GW (G0W0@r2SCAN) predicts that orthorhombic silver selenate in Fddd has a QP weight at the VBM of 0.76 and a quasiparticle weight at the conduction band minimum of 0.82.
GW (G0W0@r2SCAN) predicts that tetragonal silver copper aluminum telluride AgCuAl<sub>2</sub>Te<sub>4</sub> in I-4 has a QP weight at the VBM of 0.75 and a quasiparticle weight at the conduction band minimum of 0.79.
GW (G0W0@r2SCAN) predicts that La3MgAlS7 in P63 has a QP weight at the VBM of 0.77 and a quasiparticle weight at the conduction band minimum of 0.78.
GW (G0W0@r2SCAN) gives La2O(CN2)2 in C2/c a QP weight at the VBM of 0.78 and a quasiparticle weight at the conduction band minimum of 0.81.
GW (G0W0@r2SCAN) predicts that BaCu2Te2 in Pnma has a QP weight at the VBM of 0.74 and a quasiparticle weight at the conduction band minimum of 0.78.
GW (G0W0@r2SCAN) gives tetragonal barium copper selenide BaCu<sub>2</sub>Se<sub>2</sub> in I4/mmm a QP weight at the VBM of 0.72 and a quasiparticle weight at the conduction band minimum of 0.78.
GW (G0W0@r2SCAN) predicts that rhombohedral lutetium scandium oxide Lu<sub>3</sub>ScO<sub>6</sub> in R-3 has a QP weight at the VBM of 0.78 and a quasiparticle weight at the conduction band minimum of 0.84.
GW (G0W0@r2SCAN) predicts that tetragonal Ag<sub>2</sub>HgSiSe<sub>4</sub> in I-42m has a QP weight at the VBM of 0.71 and a quasiparticle weight at the conduction band minimum of 0.74.
GW (G0W0@r2SCAN) gives orthorhombic magnesium cadmium zinc oxide Mg<sub>14</sub>CdZnO<sub>16</sub> in Pmmm a QP weight at the VBM of 0.80, a quasiparticle weight at the conduction band minimum of 0.85 and a calculated energy gap including spin-orbit interaction of 5.06 eV.
GW (G0W0@HSE06) predicts that tetragonal copper magnesium tin selenide in P-42m has a QP weight at the VBM of 0.73 and a quasiparticle weight at the conduction band minimum of 0.77.
GW (G0W0@r2SCAN) gives hexagonal AgBiSeS in P6<sub>3</sub>mc a QP weight at the VBM of 0.75 and a quasiparticle weight at the conduction band minimum of 0.78.
GW (G0W0@r2SCAN) predicts that monoclinic uranyl metaborate in C2/c has a QP weight at the VBM of 0.76 and a quasiparticle weight at the conduction band minimum of 0.72.
GW (G0W0@r2SCAN) predicts that Ag3AsS4 in Pmn21 has a QP weight at the VBM of 0.74 and a quasiparticle weight at the conduction band minimum of 0.77.
GW (G0W0@r2SCAN) gives Cu2ZnSiSe4 in Pmn21 a QP weight at the VBM of 0.72 and a quasiparticle weight at the conduction band minimum of 0.79.
GW (G0W0@r2SCAN) predicts that tetragonal CuAlGeSe<sub>4</sub> in I-4 has a QP weight at the VBM of 0.71 and a quasiparticle weight at the conduction band minimum of 0.76.
GW (G0W0@r2SCAN) gives Ag2BeSnSe4 in I-4 a QP weight at the VBM of 0.75 and a quasiparticle weight at the conduction band minimum of 0.78.